Calculated properties

Calculations on the reaction HF + SiF3(OAl(OH)2(H2O)) → SiF4 + Al(OH)3(H2O) in aqueous solution (in pure water, 1 M undissociated molecules, continuum solvation only) with ωB97M-V/SMD//B3LYP-D4 (remark: checked against only a few measurements; the continuum hydrates HF too weakly) yield a Gibbs energy of reaction at 25 °C of 15.4 kJ/mol and an electronic energy of reaction of 29.6 kJ/mol.
Calculations on the reaction H2O + GeF(OH)(SiH3)2 → GeF(OH)2(SiH3) + SiH4 in aqueous solution (in pure water, 1 M undissociated molecules, continuum solvation only) with LC-ωPBE-D3(BJ)/SMD//B3LYP-D4 (remark: checked against only a few measurements) yield a Gibbs energy of reaction at 25 °C of -34.1 kJ/mol.
Calculations on the reaction H2O + Si(OH)2(OSiH3)(CH2CH2CF3) → SiH3(OH) + Si(OH)3(CH2CH2CF3) in aqueous solution (in pure water, 1 M undissociated molecules, continuum solvation only) with ωB97M-V/C-PCM//B3LYP-D4 (remark: checked against only a few measurements) yield a Gibbs energy of reaction at 25 °C of 8.1 kJ/mol.
Calculations on the aqueous reaction HOCl + Ge(GeH3)4 → HCl + Ge(GeH3)3(OGeH3) (undissociated molecules at 1 mol/L in pure water, no explicit solvent) with ωB97M-V/C-PCM//B3LYP-D4 (remark: checked against only a few measurements) yield a Gibbs energy of reaction at 25 °C of -240.5 kJ/mol.